Relaxed structures from a DFT study of Hf on Si's site near the interface of HfO2 on Si(001)

They can include metastable forms and reference structures, such as a clean host or a free molecule. Learned potentials proposed many of the starting structures, and made any amorphous part.

A periodic cell (H8Hf79O180Si207, charge +1, net moment 1 μB), relaxed in HSE06:
474
Lattice="10.8885 10.8885 0 -10.8885 10.8885 0 -0.3885 -0.5417 31.6355" pbc="T T T"
O 6.623 9.676 0.081
O -9.423 9.452 0.176
O 1.268 4.241 0.313
Si 0.495 10.431 0.288
O 1.246 15.068 0.336
Si 7.725 8.455 0.438
Si 0.238 21.406 0.417
Si 2.439 3.116 0.603
Si -3.134 8.417 0.598
Si 5.562 10.847 0.582
Si 2.443 13.975 0.582
Si -4.969 4.98 0.746
Si 0.03 5.262 0.655
Si 2.654 8.321 0.689
Si -5.008 15.957 0.748
Si 0.043 16.131 0.67
Si 2.518 19.208 0.713
Si -5.24 10.979 0.833
Si 7.563 14.116 0.818
Si -3.387 14.205 0.816
O -3.828 9.941 0.988
Si -0.957 8.97 1.424
Si 1.277 1.363 1.721
Si 9.433 9.514 1.742
Si 1.274 12.214 1.712
Si 4.02 4.194 1.949
Si 1.215 6.895 1.91
Si 6.764 6.868 1.934
Si -6.835 9.58 1.937
Si 4.047 15.004 1.947
Si -1.49 4.101 1.99
Si -4.159 6.801 1.992
Si 4.092 9.591 1.97
Si 6.695 12.31 2.006
Si -1.512 14.997 1.98
Si 1.236 17.706 1.959
Si -4.246 12.557 2.196
Hf -2.726 10.516 2.83
Si -0.091 2.658 3.205
Si 2.626 10.948 3.214
Si 8.146 10.904 3.202
Si -8.27 10.959 3.213
Si -0.145 13.501 3.181
Si -0.166 19.077 3.239
Si 2.638 5.544 3.28
Si -5.601 8.12 3.317
Si 5.388 8.184 3.313
Si 2.631 16.343 3.274
Si -2.785 16.427 3.346
Si -2.778 5.496 3.367
Si -0.104 8.152 3.422
Si 5.289 13.602 3.356
Si -5.689 13.771 3.481
Si 1.238 14.915 4.533
Si -1.439 1.352 4.617
Si -4.204 4.105 4.649
Si 1.257 4.093 4.553
Si -9.658 9.569 4.557
Si 1.269 9.616 4.63
Si 6.767 9.567 4.599
Si -1.539 12.198 4.554
Si 3.973 6.874 4.666
Si -4.251 9.472 4.681
Si -6.987 12.273 4.689
Si 3.932 12.253 4.677
Si -4.201 15.087 4.699
Si -1.436 17.746 4.693
Si 3.923 17.683 4.673
Si -1.473 6.813 4.755
Si -2.84 13.614 5.941
Si -0.08 16.304 5.945
Si -0.108 0.001 5.982
Si -2.828 2.717 5.962
Si 2.561 2.764 6.007
Si -5.577 5.447 6.011
Si -0.071 5.42 5.995
Si 5.312 5.515 6.049
Si -8.329 8.196 5.961
Si 2.591 8.214 5.995
Si 8.065 8.212 6.007
Si -5.584 10.904 5.988
Si -0.152 10.93 5.974
Si 5.352 10.885 5.96
Si 2.565 13.622 5.989
Si -2.86 8.181 6.052
Si 1.212 1.383 7.34
Si -1.473 4.075 7.32
Si -6.952 9.533 7.319
Si 3.978 9.548 7.329
Si -4.204 12.263 7.324
Si 1.213 12.263 7.338
Si 6.687 12.253 7.332
Si -1.477 14.971 7.293
Si 1.239 17.684 7.331
Si 3.948 4.108 7.361
Si -4.222 6.805 7.365
Si 1.252 6.815 7.353
Si 6.689 6.872 7.361
Si 9.417 9.549 7.364
Si -1.483 9.554 7.358
Si 3.94 14.97 7.353
Si -2.833 16.346 8.643
Si -0.142 2.727 8.7
Si -2.835 5.44 8.666
Si 2.595 5.456 8.733
Si -5.602 8.17 8.686
Si -0.141 8.164 8.699
Si 5.304 8.188 8.709
Si -8.305 10.899 8.661
Si -2.866 10.898 8.709
Si 2.594 10.9 8.658
Si 8.032 10.894 8.715
Si -5.576 13.608 8.692
Si -0.142 13.627 8.682
Si 5.311 13.6 8.694
Si 2.591 16.338 8.716
Si -0.136 19.039 8.696
Si -4.201 4.1 10.011
Si -9.647 9.528 10.015
Si -4.255 9.524 10.047
Si 1.249 9.533 10.013
Si -6.967 12.24 10.034
Si 3.922 12.24 10.041
Si -1.495 12.274 10.038
Si -4.195 15.003 9.997
Si -1.501 17.672 10.049
Si -1.497 1.379 10.053
Si 1.213 4.077 10.068
Si -6.927 6.805 10.065
Si -1.501 6.785 10.051
Si 3.971 6.813 10.073
Si 6.643 9.536 10.069
Si 1.211 14.966 10.061
Si -0.109 0.009 11.362
Si 2.569 2.697 11.416
Si -2.85 2.769 11.378
Si -5.56 5.418 11.399
Si -0.143 5.434 11.431
Si 5.334 5.419 11.399
Si -2.919 8.112 11.378
Si 7.974 8.11 11.385
Si -8.303 8.175 11.388
Si 2.586 8.178 11.391
Si -5.638 10.877 11.402
Si -0.107 10.905 11.354
Si 5.251 10.882 11.415
Si 2.566 13.589 11.415
Si -2.847 13.665 11.365
Si -0.142 16.322 11.428
Si -1.512 9.515 12.594
Si 9.377 9.512 12.603
Si -4.287 12.341 12.634
Si 6.599 12.341 12.65
Si 3.961 4.051 12.733
Si 1.265 6.791 12.74
Si 3.958 14.94 12.735
Si 1.264 17.678 12.739
Si 1.214 1.343 12.804
Si -1.504 4.081 12.809
Si -4.243 6.75 12.817
Si 6.648 6.749 12.82
Si -6.987 9.508 12.802
Si 3.902 9.508 12.808
Si 1.213 12.233 12.804
Si -1.503 14.969 12.806
Si -2.889 10.949 13.806
Si 7.999 10.945 13.815
Si -0.185 8.164 13.959
Si -0.182 19.051 13.964
Si 2.662 5.423 14.101
Si -5.657 8.098 14.145
Si 5.231 8.096 14.148
Si -5.604 13.598 14.137
Si 5.281 13.601 14.144
Si 2.66 16.312 14.102
Si -0.114 2.738 14.176
Si -2.88 5.384 14.213
Si -8.334 10.874 14.2
Si 2.553 10.875 14.202
Si -0.115 13.627 14.175
Si -2.878 16.271 14.213
Si -4.205 9.613 15.143
Si 6.683 9.608 15.149
Si -1.641 1.335 15.299
Si -1.642 12.223 15.296
Si -1.412 6.784 15.402
Si -9.757 9.433 15.428
Si 1.129 9.432 15.425
Si -1.411 17.671 15.404
Si 1.317 4.107 15.513
Si 1.317 14.994 15.514
Si -4.284 4.036 15.604
Si -6.955 6.734 15.633
Si 3.933 6.731 15.635
Si -6.918 12.209 15.557
Si 3.969 12.208 15.562
Si -4.283 14.923 15.602
Si 8.107 8.348 16.423
Si -2.784 8.351 16.418
Si -0.568 10.601 16.541
Si 10.322 10.602 16.543
Si 1.99 7.626 16.644
Si 1.991 18.514 16.643
Si 0.338 5.878 16.704
Si -5.338 10.885 16.739
Si 5.552 10.883 16.743
Si 0.34 16.767 16.704
Si -3.207 13.185 16.776
Si 7.682 13.186 16.777
Si 2.913 2.974 16.885
Si 2.913 13.862 16.887
Si 5.145 5.204 17.096
Si 5.144 16.095 17.094
O -1.717 9.491 17.184
O 9.173 9.491 17.186
O -3.92 7.661 17.31
O 6.976 7.656 17.318
O -4.254 12.005 17.312
O 6.635 12.004 17.312
O 4.033 4.022 17.567
O 4.032 14.913 17.566
O -5.899 9.906 17.948
O -0.312 0.423 18.007
H -2.513 2.835 17.971
H 2.176 8.057 18.045
O 4.993 9.903 17.953
O -0.311 11.308 18.005
H -2.512 13.722 17.969
H 2.174 18.943 18.045
O -0.033 5.421 18.206
O -0.029 16.311 18.206
O 2.352 2.328 18.279
O 2.358 13.219 18.287
O -5.154 5.759 18.518
O 5.736 5.755 18.52
Hf -4.926 7.995 19.016
Hf 5.966 7.993 19.021
Hf -1.676 10.217 19.281
Hf 9.212 10.22 19.282
Hf 0.978 1.386 19.431
O -3.181 8.964 19.395
O 7.706 8.969 19.402
Hf 0.979 12.271 19.431
O -6.999 7.88 19.55
O -9.237 10.286 19.513
O 1.655 10.284 19.515
O 3.895 7.877 19.559
Hf -7.235 9.984 19.68
Hf 3.658 9.981 19.685
O -0.331 2.827 19.765
O -2.334 6.136 19.83
O -0.331 13.713 19.762
O -2.329 17.029 19.837
Hf -0.799 4.844 19.933
O -2.825 11.761 19.865
O 8.062 11.762 19.871
O -6.595 11.938 19.939
O 4.297 11.934 19.938
Hf -0.798 15.734 19.932
O -4.945 13.884 20.019
O 5.94 13.883 20.017
Hf 3.908 14.043 20.165
Hf -6.976 14.051 20.172
O -0.79 8.731 20.275
O -0.793 19.623 20.276
Hf -4.087 4.944 20.418
Hf -4.081 15.838 20.425
O 2.458 4.551 20.469
O 2.45 15.431 20.463
O -2.411 3.759 20.609
O -5.421 9.717 20.592
O 5.466 9.715 20.604
O -2.409 14.649 20.608
O -4.388 7.122 20.731
O 6.503 7.12 20.734
Hf -4.669 11.784 20.747
O -0.418 0.368 20.756
O -0.419 11.253 20.755
Hf 6.22 11.776 20.754
O 2.062 1.965 21.041
O 4.791 5.045 21.026
O 2.057 12.844 21.043
O 4.783 15.931 21.017
Hf 3.314 6.596 21.111
Hf -2.516 7.827 21.146
Hf 3.299 17.48 21.097
Hf -2.518 18.724 21.157
Hf -1.704 2 21.344
Hf -1.7 12.889 21.337
Hf -10.064 9.554 21.441
Hf 0.83 9.553 21.441
O 0.315 5.254 21.516
O 0.312 16.139 21.519
O 1.482 18.511 21.549
O 1.49 7.623 21.555
O -7.978 10.064 21.608
O 2.914 10.058 21.609
O -3.293 9.863 21.874
O 7.59 9.869 21.884
O -3.587 12.81 22.151
O 7.295 12.812 22.158
O -6.873 13.76 22.211
O 4.005 13.756 22.206
Hf 1.631 3.787 22.255
O -6.505 7.647 22.279
O 4.388 7.651 22.305
Hf 1.629 14.67 22.254
O -1.782 6.323 22.397
O -1.787 17.214 22.404
O -0.254 2.801 22.538
O -4.022 4.923 22.463
O -0.253 13.681 22.537
O -4.017 15.824 22.47
O -5.656 11.353 22.615
O 5.228 11.353 22.622
Hf -5.213 9.072 22.698
Hf 5.675 9.082 22.728
Hf 3.186 11.749 22.699
Hf -7.696 11.76 22.687
O -0.747 8.703 22.815
O -0.755 19.59 22.811
O 3.016 5.407 22.912
O 3.004 16.302 22.901
Hf 0.129 6.736 22.973
Hf 0.12 17.624 22.973
O -3.5 7.938 23.236
O 7.389 7.945 23.244
Hf -5.889 15.392 23.2
Hf 4.983 15.388 23.18
O -9.877 10.58 23.259
O 1.029 10.586 23.254
O -1.704 11.632 23.397
O 9.19 11.636 23.39
O 2.005 2.222 23.639
O 2.006 13.11 23.646
Hf -2.301 9.724 23.687
Hf 8.588 9.733 23.698
O 0.835 5.012 24.029
Hf -3.089 5.978 23.988
O 0.827 15.9 24.032
Hf -3.092 16.879 24.005
Hf 0.18 1.453 24.059
Hf 0.181 12.335 24.061
Hf -4.111 12.366 24.059
Hf 6.761 12.364 24.065
O 1.607 7.681 24.319
O 1.595 18.575 24.312
O -4.267 10.344 24.416
O 6.63 10.342 24.419
O -7.616 10.632 24.438
O 3.291 10.613 24.446
O -4.897 14.115 24.351
O 5.956 14.112 24.357
O -5.201 5.963 24.471
O 5.694 5.965 24.504
O 4.954 8.55 24.734
O -5.957 8.552 24.688
O -0.997 6.611 24.81
O -0.995 17.509 24.82
Hf 2.593 5.94 24.911
Hf 2.574 16.834 24.907
O 3.642 4.189 25.079
O 3.632 15.093 25.058
O -2.38 4.385 25.189
Hf -9.284 9.561 25.169
Hf 1.635 9.556 25.182
O -2.381 15.282 25.198
O 0.214 2.824 25.521
O 0.208 13.71 25.517
O -5.776 12.227 25.6
O 5.106 12.213 25.584
Hf -0.417 4.758 25.735
O -2.083 9.571 25.677
O 8.813 9.578 25.687
Hf -0.422 15.65 25.742
O -3.289 6.988 25.837
Hf 4.792 10.25 25.838
Hf -6.099 10.26 25.787
O -10.178 11.273 25.77
O 0.722 11.265 25.766
O -2.927 12.385 25.756
O 7.955 12.381 25.752
O -3.275 17.885 25.854
Hf -5.274 7.214 26.044
Hf 5.64 7.225 26.1
Hf -6.559 13.852 26.434
Hf 4.335 13.855 26.39
O 1.375 5.574 26.499
O -7.28 6.776 26.472
O 3.621 6.766 26.476
Hf -1.518 7.726 26.526
O 1.371 16.47 26.505
Hf -1.502 18.629 26.542
O 0.3 8.694 26.65
O -7.838 9.425 26.661
O 3.056 9.421 26.698
O 0.307 19.593 26.669
Hf -3.131 3.272 26.84
Hf -3.131 14.167 26.844
O -4.997 15.044 26.9
O 5.892 15.041 26.879
O -4.747 9.147 26.976
O 6.19 9.167 27.032
Hf 0.442 1.793 27.338
O -1.144 3.351 27.34
Hf -2.875 10.767 27.26
Hf 7.981 10.752 27.277
Hf 0.464 12.688 27.332
O 2.472 13.552 27.338
O -1.144 14.245 27.338
O 2.469 2.646 27.366
O -1.002 5.954 27.49
O -1.004 16.851 27.498
O -1.071 11.339 27.838
O -1.09 0.449 27.853
O 4.455 11.176 27.935
O -6.431 11.183 27.974
O -3.759 12.592 28.034
O 7.107 12.59 28.019
Hf 2.256 6.537 28.059
O -4.877 6.71 28.104
O 6.024 6.731 28.149
Hf 2.234 17.448 28.07
O -1.992 8.84 28.18
O 8.878 8.855 28.203
O 1.421 11.046 28.499
O -9.495 11.057 28.519
Hf -0.086 9.656 28.598
Hf -7.862 9.859 28.581
O -3.1 4.339 28.715
O 3.624 5.21 28.679
Hf 3.072 9.838 28.655
O -3.094 15.219 28.726
O 3.619 16.141 28.707
Hf -0.134 20.568 28.687
O -6.171 13.798 28.797
O 4.697 13.817 28.76
Hf -5.103 4.845 28.87
O 1.635 8.347 28.864
Hf -5.087 15.751 28.891
O 1.604 19.259 28.901
Hf -0.841 4.576 29.009
Hf -4.594 8.5 29.038
Hf -0.854 15.471 29.015
O 0.481 2.909 29.095
O -3.916 10.411 29.068
O 6.95 10.437 29.13
O 0.487 13.805 29.082
Hf 2.461 3.543 29.194
O 1.157 5.279 29.177
Hf 6.393 8.483 29.188
Hf 2.457 14.451 29.17
O 1.151 16.179 29.172
Hf -5.224 12.01 29.285
Hf 5.615 12.019 29.26
O 4.449 8.63 29.417
O -6.486 8.67 29.409
O 7.516 7.426 30.542
O -0.563 10.116 30.488
O 10.245 10.209 30.534
O -3.722 7.701 30.665
O -5.44 4.845 30.818
O -8.126 13.269 30.792
O 2.753 13.3 30.762
O -5.517 15.796 30.817
O -1.109 5.11 30.915
O 4.728 11.125 30.877
O -1.081 15.975 30.923
O -5.843 11.021 30.974
H -3.583 13.168 31.024
H 7.405 13.198 30.999
H 2.77 17.984 31.192
H 2.918 6.947 31.277
O 1.474 9.037 31.599

A periodic cell (H8Hf79O180Si207), relaxed in HSE06:
474
Lattice="10.8885 10.8885 0 -10.8885 10.8885 0 -0.3885 -0.5417 31.6355" pbc="T T T"
O 6.605 9.666 0.047
O 1.442 20.325 0.175
O 1.251 4.203 0.295
Si 0.441 10.422 0.315
O 1.249 15.074 0.324
Si 7.717 8.456 0.436
Si 0.232 21.408 0.423
Si 2.444 3.11 0.6
Si -3.101 8.46 0.595
Si 5.53 10.826 0.562
Si 2.445 13.979 0.587
Si 0.041 5.254 0.664
Si 2.614 8.278 0.702
Si -3.41 14.27 0.739
Si -5.039 16 0.729
Si 0.039 16.126 0.672
Si 2.496 19.197 0.724
Si -4.974 4.999 0.754
Si -5.326 10.965 0.771
Si 7.542 14.117 0.815
O -3.942 9.937 0.928
Si -1.11 9.247 1.564
Si 1.277 1.359 1.724
Si 9.42 9.518 1.741
Si 1.278 12.212 1.693
Si 4.017 4.196 1.949
Si 6.749 6.881 1.936
Si -6.868 9.574 1.949
Si 4.043 15.014 1.946
Si -1.502 4.098 1.981
Si -4.145 6.824 1.973
Si 1.248 6.826 1.951
Si 4.06 9.577 1.954
Si 6.667 12.3 1.983
Si -4.333 12.629 2.046
Si -1.528 14.983 1.958
Si 1.221 17.696 1.969
Hf -2.943 10.612 2.834
Si -0.098 2.657 3.199
Si 2.606 10.938 3.211
Si 8.125 10.905 3.194
Si -8.291 10.95 3.224
Si -0.156 13.484 3.161
Si -0.185 19.072 3.239
Si 2.651 5.52 3.28
Si -5.605 8.112 3.315
Si -0.101 8.115 3.319
Si 5.368 8.189 3.31
Si 5.274 13.596 3.349
Si 2.619 16.334 3.283
Si -2.802 16.413 3.329
Si -2.789 5.498 3.358
Si -5.706 13.761 3.456
Si -1.546 12.179 4.536
Si 1.215 14.903 4.521
Si -1.45 1.35 4.607
Si -4.212 4.099 4.637
Si 1.262 4.078 4.553
Si -9.676 9.559 4.563
Si 1.232 9.573 4.59
Si 6.751 9.565 4.595
Si -1.459 6.821 4.718
Si 3.97 6.861 4.666
Si -4.269 9.422 4.731
Si 3.918 12.242 4.666
Si -6.986 12.257 4.684
Si -4.209 15.063 4.684
Si -1.455 17.732 4.683
Si 3.916 17.678 4.668
Si -0.163 10.903 5.947
Si -2.838 13.598 5.926
Si -0.093 16.294 5.938
Si -0.125 -0.005 5.98
Si -2.837 2.714 5.956
Si 2.559 2.745 6.004
Si -5.584 5.437 6.005
Si -0.08 5.417 5.975
Si 5.312 5.5 6.038
Si -8.337 8.187 5.96
Si 2.577 8.209 5.975
Si 8.05 8.203 5.998
Si -5.599 10.881 5.995
Si 5.339 10.883 5.958
Si 2.548 13.61 5.978
Si -2.856 8.137 6.057
Si 1.206 1.37 7.338
Si -1.476 4.072 7.31
Si 1.246 6.806 7.339
Si -6.969 9.526 7.328
Si -1.491 9.538 7.346
Si 3.965 9.537 7.317
Si 1.195 12.241 7.318
Si 6.68 12.248 7.327
Si -4.21 12.253 7.313
Si -1.491 14.962 7.287
Si 3.927 14.959 7.341
Si 1.228 17.675 7.325
Si 3.944 4.097 7.354
Si -4.221 6.78 7.37
Si 6.682 6.858 7.355
Si 9.404 9.539 7.359
Si 2.583 10.891 8.647
Si -2.838 16.338 8.64
Si -0.148 2.721 8.692
Si -2.841 5.419 8.671
Si 2.588 5.448 8.722
Si -5.607 8.157 8.678
Si -0.146 8.153 8.689
Si 5.294 8.18 8.698
Si -8.321 10.887 8.668
Si -2.871 10.886 8.697
Si 8.022 10.886 8.71
Si -5.58 13.598 8.685
Si -0.149 13.613 8.668
Si 5.3 13.592 8.688
Si 2.582 16.327 8.709
Si -0.145 19.031 8.691
Si -1.503 1.372 10.047
Si -4.208 4.084 10.012
Si -1.505 6.776 10.044
Si -9.659 9.517 10.018
Si -4.261 9.515 10.039
Si 1.242 9.523 10.006
Si -6.973 12.233 10.029
Si 3.912 12.229 10.032
Si -1.502 12.263 10.029
Si -4.202 14.995 9.992
Si -1.508 17.664 10.046
Si 1.208 4.07 10.06
Si -6.933 6.796 10.059
Si 3.964 6.804 10.065
Si 6.634 9.526 10.062
Si 1.202 14.953 10.05
Si -0.113 10.897 11.347
Si -0.118 0.002 11.362
Si 2.563 2.691 11.41
Si -2.856 2.757 11.378
Si -5.567 5.41 11.394
Si -0.147 5.427 11.426
Si 5.327 5.412 11.394
Si -2.924 8.104 11.371
Si 7.968 8.104 11.38
Si -8.309 8.165 11.385
Si 2.581 8.17 11.386
Si -5.642 10.869 11.396
Si 5.244 10.874 11.408
Si 2.56 13.58 11.407
Si -2.851 13.656 11.358
Si -0.146 16.313 11.422
Si -1.516 9.508 12.588
Si 9.369 9.505 12.603
Si -4.291 12.334 12.629
Si 6.593 12.329 12.648
Si 3.956 4.045 12.729
Si 1.261 6.783 12.735
Si 3.951 14.932 12.73
Si 1.259 17.669 12.736
Si 1.209 1.337 12.801
Si -1.508 4.074 12.805
Si -4.247 6.743 12.811
Si 6.642 6.742 12.816
Si -6.991 9.501 12.797
Si 3.897 9.501 12.803
Si 1.207 12.226 12.798
Si -1.508 14.961 12.801
Si -2.892 10.943 13.803
Si 7.993 10.937 13.817
Si -0.188 8.159 13.955
Si -0.186 19.044 13.961
Si 2.658 5.417 14.098
Si -5.66 8.092 14.141
Si 5.228 8.09 14.145
Si -5.607 13.593 14.133
Si 5.276 13.595 14.14
Si 2.656 16.304 14.099
Si -0.118 2.733 14.173
Si -2.883 5.379 14.208
Si -8.337 10.868 14.196
Si 2.549 10.87 14.197
Si -0.119 13.621 14.171
Si -2.881 16.266 14.209
Si -4.207 9.607 15.142
Si 6.68 9.601 15.151
Si -1.644 1.33 15.297
Si -1.644 12.218 15.293
Si -1.415 6.78 15.399
Si -9.761 9.428 15.424
Si 1.126 9.427 15.422
Si -1.414 17.665 15.403
Si 1.314 4.101 15.511
Si 1.312 14.988 15.513
Si -4.288 4.032 15.599
Si -6.958 6.728 15.628
Si 3.93 6.726 15.632
Si -6.92 12.204 15.554
Si 3.965 12.202 15.56
Si -4.287 14.919 15.598
Si -2.783 8.349 16.418
Si 8.108 8.345 16.424
Si -0.568 10.599 16.541
Si 10.321 10.598 16.544
Si 1.988 7.622 16.641
Si 1.989 18.51 16.641
Si 0.336 5.875 16.701
Si -5.339 10.881 16.737
Si 5.549 10.879 16.742
Si 0.338 16.762 16.704
Si -3.208 13.182 16.771
Si 7.679 13.183 16.774
Si 2.911 2.969 16.882
Si 2.911 13.858 16.885
Si 5.143 5.201 17.095
Si 5.142 16.092 17.091
O -1.717 9.489 17.186
O 9.174 9.488 17.189
O -3.916 7.66 17.313
O 6.979 7.652 17.322
O -4.255 12.002 17.31
O 6.632 12.002 17.311
O 4.031 4.018 17.564
O 4.03 14.91 17.563
O -5.899 9.904 17.949
O -0.31 0.419 18.008
H -2.517 2.833 17.968
H 2.175 8.053 18.043
O 4.993 9.901 17.954
O -0.309 11.307 18.005
H -2.513 13.719 17.965
H 2.175 18.939 18.043
O -0.033 5.421 18.206
O -0.029 16.311 18.209
O 2.349 2.323 18.276
O 2.356 13.217 18.285
O -5.157 5.757 18.515
O 5.732 5.753 18.52
Hf -4.926 7.997 19.015
Hf 5.966 7.995 19.021
Hf -1.675 10.22 19.283
Hf 9.213 10.221 19.286
Hf 0.98 1.388 19.434
O -3.182 8.97 19.396
O 7.707 8.971 19.402
Hf 0.98 12.275 19.434
O -9.234 10.288 19.518
O 1.658 10.287 19.519
O -6.997 7.884 19.553
O 3.896 7.881 19.561
Hf -7.232 9.989 19.686
Hf 3.661 9.986 19.689
O -0.328 2.83 19.765
O -2.329 6.14 19.833
O -0.329 13.717 19.764
O -2.325 17.03 19.842
Hf -0.795 4.848 19.936
O -2.821 11.766 19.867
O 8.065 11.766 19.87
O -6.588 11.942 19.939
O 4.301 11.938 19.936
Hf -0.794 15.737 19.939
O -4.941 13.888 20.026
O 5.942 13.887 20.022
Hf 3.91 14.048 20.172
Hf -6.971 14.054 20.181
O -0.791 8.736 20.281
O -0.793 19.627 20.285
Hf -4.083 4.948 20.419
Hf -4.078 15.84 20.429
O 2.462 4.555 20.471
O 2.453 15.437 20.467
O -2.408 3.763 20.61
O -5.419 9.72 20.596
O 5.47 9.72 20.606
O -2.404 14.652 20.617
O -4.386 7.122 20.725
O 6.504 7.121 20.731
O -0.416 0.371 20.758
O -0.416 11.257 20.756
Hf -4.663 11.783 20.753
Hf 6.223 11.78 20.756
O 2.065 1.968 21.042
O 4.794 5.05 21.03
O 2.061 12.85 21.045
O 4.787 15.935 21.02
Hf 3.319 6.603 21.116
Hf -2.519 7.833 21.148
Hf 3.305 17.487 21.104
Hf -2.52 18.727 21.161
Hf -1.699 2.004 21.346
Hf -1.696 12.891 21.345
Hf -10.059 9.561 21.448
Hf 0.834 9.561 21.447
O 0.319 5.261 21.519
O 0.316 16.147 21.524
O 1.494 7.63 21.556
O -7.972 10.067 21.612
O 2.92 10.063 21.613
O 1.488 18.518 21.554
O -3.293 9.876 21.876
O 7.596 9.874 21.884
O -3.584 12.813 22.157
O 7.301 12.814 22.159
O -6.873 13.767 22.218
O 4.007 13.764 22.211
Hf 1.636 3.795 22.26
O -6.497 7.653 22.284
O 4.394 7.658 22.308
Hf 1.634 14.679 22.26
O -1.776 6.334 22.399
O -1.78 17.225 22.41
O -0.251 2.807 22.538
O -4.015 4.935 22.462
O -0.248 13.69 22.539
O -4.012 15.834 22.473
O -5.658 11.358 22.619
O 5.23 11.359 22.622
Hf -5.212 9.085 22.709
Hf 5.678 9.094 22.734
Hf -7.699 11.763 22.697
Hf 3.186 11.754 22.706
O -0.738 8.715 22.822
O -0.742 19.603 22.824
O 3.019 5.417 22.914
O 3.009 16.308 22.908
Hf 0.135 6.745 22.977
Hf 0.128 17.633 22.981
O -3.497 7.947 23.231
O 7.392 7.952 23.243
Hf -5.885 15.403 23.204
Hf 4.991 15.398 23.186
O -9.863 10.598 23.257
O 1.04 10.602 23.253
O -1.693 11.638 23.393
O 9.195 11.642 23.392
O 2.008 2.234 23.644
Hf -2.297 9.735 23.689
Hf 8.593 9.74 23.702
O 2.011 13.121 23.651
O 0.84 5.02 24.032
Hf -3.08 5.987 23.993
O 0.834 15.909 24.039
Hf -3.085 16.886 24.011
Hf 0.184 1.463 24.064
Hf 0.186 12.346 24.068
Hf -4.111 12.375 24.067
Hf 6.77 12.373 24.069
O 1.614 7.694 24.317
O -4.893 14.127 24.35
O 5.971 14.123 24.349
O 1.605 18.584 24.317
O -4.261 10.352 24.416
O 6.637 10.351 24.417
O -7.611 10.641 24.448
O -5.191 5.973 24.475
O 5.701 5.977 24.507
O 3.297 10.625 24.452
O -5.955 8.565 24.695
O 4.958 8.565 24.737
O -0.988 6.619 24.812
O -0.987 17.519 24.825
Hf 2.597 5.954 24.915
Hf 2.584 16.843 24.917
O 3.648 4.204 25.083
O 3.643 15.103 25.068
O -2.373 4.395 25.194
Hf -9.277 9.568 25.183
Hf 1.64 9.564 25.195
O -2.374 15.292 25.204
O 0.22 2.834 25.524
O 0.215 13.721 25.524
O -5.776 12.239 25.597
O 5.113 12.227 25.586
Hf -0.411 4.77 25.742
O -2.071 9.585 25.677
O 8.819 9.589 25.691
O -3.276 7.008 25.829
Hf -6.098 10.271 25.805
Hf 4.795 10.264 25.847
O -10.176 11.281 25.771
O 0.728 11.276 25.768
O -2.922 12.394 25.754
O 7.961 12.389 25.755
Hf -0.414 15.662 25.752
O -3.268 17.9 25.852
Hf -5.26 7.228 26.048
Hf 5.648 7.241 26.102
Hf -6.554 13.865 26.439
Hf 4.34 13.863 26.407
O 1.381 5.594 26.503
O -7.267 6.789 26.474
O 3.625 6.789 26.472
Hf -1.505 7.74 26.531
O 1.381 16.49 26.514
Hf -1.495 18.641 26.548
O 0.313 8.699 26.649
O -7.839 9.44 26.678
O 3.061 9.443 26.709
O 0.313 19.602 26.671
Hf -3.121 3.278 26.849
Hf -3.123 14.173 26.852
O 5.903 15.045 26.883
O -4.988 15.052 26.899
O -4.728 9.159 26.974
O 6.198 9.181 27.034
Hf 0.449 1.803 27.343
O -1.135 3.364 27.344
Hf -2.87 10.769 27.268
Hf 7.986 10.757 27.286
Hf 0.47 12.697 27.341
O 2.478 13.564 27.347
O -1.137 14.258 27.344
O 2.476 2.653 27.367
O -0.998 5.967 27.495
O -1.001 16.862 27.501
O -1.067 11.352 27.84
O -1.084 0.461 27.856
O 4.467 11.19 27.935
O -6.419 11.185 27.957
O -3.756 12.594 28.032
O 7.113 12.594 28.024
Hf 2.267 6.558 28.063
O -4.846 6.71 28.095
O 6.038 6.741 28.145
Hf 2.258 17.469 28.081
O -1.987 8.856 28.18
O 8.886 8.868 28.206
O -9.488 11.069 28.523
O 1.428 11.064 28.5
O 3.631 5.21 28.645
Hf -0.08 9.674 28.622
Hf -7.846 9.872 28.608
O -3.09 4.342 28.721
Hf 3.082 9.858 28.673
O -3.092 15.227 28.732
O 3.633 16.15 28.706
Hf -0.123 20.582 28.696
O -6.163 13.805 28.795
O 4.706 13.824 28.758
Hf -5.09 4.853 28.878
O 1.642 8.37 28.869
Hf -5.083 15.765 28.891
O 1.605 19.279 28.909
Hf -0.83 4.59 29.02
Hf -4.582 8.495 29.046
Hf -0.842 15.486 29.022
O 0.491 2.923 29.094
O -3.919 10.416 29.078
O 6.952 10.443 29.139
O 0.494 13.822 29.085
Hf 2.467 3.555 29.196
O 1.17 5.294 29.178
Hf 6.394 8.489 29.202
Hf 2.463 14.467 29.18
O 1.162 16.199 29.174
Hf -5.227 12.014 29.282
Hf 5.621 12.029 29.27
O -6.497 8.609 29.358
O 4.442 8.61 29.393
O 7.521 7.421 30.541
O -0.554 10.148 30.485
O 10.246 10.224 30.537
O -3.719 7.698 30.658
O -5.445 4.846 30.817
O 4.686 11.09 30.844
O -8.114 13.275 30.787
O 2.763 13.313 30.764
O -5.57 15.858 30.801
O -1.092 5.113 30.92
O -5.962 10.963 30.892
H -3.623 13.254 30.934
O -1.077 15.987 30.923
H 7.368 13.202 30.988
H 2.755 17.976 31.204
H 2.905 6.948 31.271
O 1.38 8.962 31.63
